Computed values

Compound & Symmetry & Method & Result & observed \\
\hline
Cs$_{2}$OsO$_{4}$ & No. 122 & DFT-r2SCAN & static dielectric constant 5.3 & - \\
KBe2Sb2 & I4/mmm & PET-MAD, harmonic, on a structure that the potential relaxed and DFT didn't & lowest optical phonon at Γ (negative if imaginary) by a learned potential 76 cm⁻¹; highest phonon at Γ without the LO shift by a learned potential 365 cm⁻¹; lowest phonon among the waves that double the cell (negative if imaginary) by a learned potential 33 cm⁻¹; most imaginary phonon (negative, or 0 if there is none) by a learned potential 0 cm⁻¹; top of the phonon spectrum by a learned potential 421 cm⁻¹; mean phonon frequency by a learned potential 197 cm⁻¹ & - \\
YAl2Si2 & P-3m1 & r2SCAN+rVV10 & density 3.32 g/cm³; energy above competing phases -6 meV/atom; cohesive energy 4.71 eV/atom; states at Fermi level 0.31 per eV per atom & - \\
RbK2Si3B2O10Cl & P1 & DFT-r2SCAN & magnetic moment 0.00 μB/atom & - \\
KBi & No. 51 & r2SCAN+rVV10 & formation energy -0.46 eV/atom & - \\
La$_{2}$C$_{2}$I & No. 15 & DFT-r2SCAN & root-mean-square Fermi velocity 5.12 10⁵ m/s; ratio of the middle to the lowest plasma frequency 5.1 & - \\
LiBaAgS$_{2}$ & No. 156 & DD-RSH-CAM with spin-orbit coupling & calculated band gap 3.41 eV & - \\
Li$_{4}$RhH$_{4}$ & No. 87 & DFT-r2SCAN & density 2.81 g/cm³; energy above competing phases -18 meV/atom; cohesive energy 2.80 eV/atom; states at Fermi level 0.13 per eV per atom & density 2.707 g/cm³ (tetragonal, single crystal, single-crystal X-ray diffraction) \\
NbCaN₂ & R3̄m, rhombohedral & anisotropic Eliashberg theory in PBEsol & superconducting temperature by anisotropic Eliashberg theory 20.2 K & - \\
Sc$_{3}$In$_{2}$Se$_{4}$ & No. 164 & r2SCAN+rVV10 & volume 23.6 Å³/atom & - \\
BaMo$_{3}$S$_{3}$ & No. 176 & DFT-HSE06 & calculated band gap 0.00 eV & - \\
Hg$_{3}$As$_{2}$O$_{2}$F$_{8}$ & No. 2 & r2SCAN+rVV10 & volume 14.6 Å³/atom & - \\
NiSc2N2 & I4/mmm & DFT-r2SCAN & density 5.01 g/cm³; cohesive energy 6.07 eV/atom; states at Fermi level 0.152 per eV per atom & - \\
Cs$_{4}$ZrTe$_{3}$Se & No. 62 & DFT-HSE06 & calculated least direct gap 3.10 eV & - \\
Zr$_{2}$CN & No. 166 & DFT-PBEsol & resistivity at 300 K of a square wire 8 nm wide 26.1 μΩ cm & - \\
SrMgTaN$_{3}$ & No. 9 & DD-r2SCANH with spin-orbit coupling & excess of the least direct gap over the band gap by DD-r2SCANH 0.12 eV & - \\